[evGW0 from r2SCAN] cubic CsNa2As (space group #225): least direct gap by evGW0 = 1.92 eV
[evGW0 from r2SCAN] monoclinic CsBrCl4 (space group #12): least direct gap by evGW0 = 5.21 eV
[evGW0 from r2SCAN] monoclinic Li4Ge5O12 (space group #15): least direct gap by evGW0 = 6.23 eV